Computed values

## Al2 Ga2 P3 Sb1 [Cm, No. 8]
GGA-PBEsol results
calculated E$_{g}$: 0.0 eV

## Ge1 Se3 Sn1 [P2$_{1}$/c, No. 14], 2D slab, 2-layer
HISS results
calculated E$_{g}$: 1.9 eV

## Co2 Sc7 Se2 [Imm2, No. 44], (010) surface, slab thickness = 6.9 Å
r²SCAN results
calculated E$_{g}$: 0.0 eV

## Cu3 Mn1 Ni1 Pd4 [Fmm2, No. 42]
HSE06 results
calculated E$_{g}$: 0.0 eV

## Ge2 Ta1 Ti2 [P4/mbm, No. 127]
HSE06 results
calculated E$_{g}$: 0.0 eV

## Ge1 Ir1 Zn2, thin film exposing the (0001) face, thickness t ≈ 8 Å (ordered-cell indices), Cd substitution at the outermost Zn sites
TASK results
calculated E$_{g}$: 0.0 eV

## α-OsP$_{4}$, (010) surface, slab thickness = 9.3 Å
HISS results
calculated E$_{g}$: 1.2 eV
experiment: bulk OsP4 (r, CdP4 type, P21/c): band gap = 0.4 eV (powder, 300 to 500 K, thermal gap, twice the resistivity activation energy, resistivity vs temperature)

## Co12 Ni1 Pt1 Rh2 [I4/mmm, No. 139]
r²SCAN results
calculated E$_{g}$: 0.0 eV

## Ir4 Pt1 V5 [P4/mmm, No. 123], (110) surface, slab thickness = 7.7 Å
r²SCAN results
calculated E$_{g}$: 0.0 eV

## As2 Ga3 In1 N2 [R3m, No. 160], (11-20) surface, slab thickness = 9.1 Å
HSE12s+SOC results
calculated E$_{g}$: 0.5 eV

## YSc2Ni3, (110) film, about 9 Å thick, with Hf for the outermost Sc
r²SCAN results
calculated E$_{g}$: 0.0 eV

## Mg4CuGa [C2/c], (001) surface, 9.5 Å film
HSE06 results
calculated E$_{g}$: 0.0 eV

## Ag4 In5, thin film exposing the (100) face, thickness: approx. 10 Å
HSE06 results
calculated E$_{g}$: 0.0 eV

## C5 Nb1 Ta4, thin film exposing the (001) face, approx. thickness 9 Å, Ti instead of the outermost Ta
r²SCAN results
calculated E$_{g}$: 0.0 eV

## La3Ni2Ge2 [Immm], (100) surface, 6.4 Å film
HSE06 results
calculated E$_{g}$: 0.0 eV

## MgZn2SSe2 [P3m1], (11-20) surface, 6.0 Å film
HSE06 results
calculated E$_{g}$: 3.3 eV